With RPBE, we obtain for an O vacancy near the interface of SiO2 on the (0001) and (000-1) faces of 4H-SiC (5.2 Å into the amorphous SiO2 from interface 1, the Si face, (0001), of 4H-SiC against SiO2, total charge 0, reaction: Si-Si + NH3 → Si-NH2 + H-Si) (remark: one path at one site in one model; an end point may not be fully relaxed; the path dips below its start; the reactants have a lower arrangement; not checked against measurements) an energy change from the isolated neutral site and gaseous NH3 to the initial state of 0.72 eV.